Calculated properties

| crystal | symmetry | method | magnetic moment [μ_B/atom] |
|---|---|---|---|
| AgCoHf4 | #123 | r2SCAN+rVV10 | 0.17 |
| LuTi2Mn3 | P4/mmm | PBEsol+U | 0.56 |
| Pd2MnO6 | #162 | MGGAC | 0.33 |
| Fe2Pt | #225 | SCAN | 2.36 |